Calculations on CuNbO3F (space group P-1) (element: O, hole: whole) with r2SCAN yield a distance of the first peak above the first inflection of 1.7 eV.